Computed values

Compound & Space group & Case & Method & Remark & Result \\
\hline
InSn$_3$Se$_4$ (indium tin selenide) & P4/mmm & (110) facet, slab thickness = 11.8 Å & HSE06 & doubtful: the cells may differ in a second way, such as a distortion that only some of them made, so their differences needn't come from the stated change & density of electronic states g(E) within roughly 0.2 eV on either side of the Fermi level 0.128 states/eV per atom \\
intermetallic Mn$_2$FeAl$_3$ & P4/mmm & - & r2SCAN & - & density of electronic states g(E) within roughly 0.2 eV on either side of the Fermi level 0.605 states/eV per atom; electron spin polarization in an energy window around E$_F$ -16.38 %; largest local magnetic moment (spin contribution) 2.519 Bohr magnetons \\